compound & case & method & remark & result \\
\hline
TiO₂(101) (anatase, clean surface) & surface Ti atom (bonded to 5 O, and to O of the adsorbate; 0.9 Å below the adsorbate-free surface's top heavy atom; one of 2 alike) beside intact adsorbed acetylacetone (enol), coverage = 0.86/nm2 & PBEsol ΔSCF on r2SCAN+rVV10 geometries & its calibration, in a metal, may not carry over; less sure, as electrons probably drifted into a level that the hole pulls down; less sure for a transition metal in a compound & Ti 2p3/2 binding energy (referenced to the vacuum level of the adsorbate-free surface, calibrated to one measured line) 462.86 eV \\
clean TiN(100) surface & surface Ti atom (bonded to 5 N, and to N of the adsorbate; level with the adsorbate-free surface's top heavy atom; one of 3 alike) beside the adsorbed product of the step Ta(NtBu)(NEt2)3 → Ta(NtBu)(NEt2)2* + NEt2*, coverage = 0.86/nm2 & r2SCAN ΔSCF on r2SCAN+rVV10 geometries & its lab check passed, but had no case like this; its calibration, in a metal, may not carry over; the product may have lower forms & Ti 2p3/2 binding energy (referenced to the Fermi level, calibrated to one measured line) 454.90 eV \\
bare (0001)-oriented titanium surface & surface Ti atom (bonded to 9 Ti, and to O and C of the adsorbate; level with the adsorbate-free surface's top heavy atom; one of 2 alike) beside reacted HCOOH (split into CHO2 (on Ti) and H (on Ti)), coverage = 0.84/nm2 & PBEsol ΔSCF on r2SCAN+rVV10 geometries & its lab check passed, but had no case like this; other products may be lower & Ti 2p3/2 binding energy (referenced to the Fermi level, calibrated to one measured line) 453.78 eV; Ti 2p3/2 core-level shift with respect to the substrate line 0.04 eV \\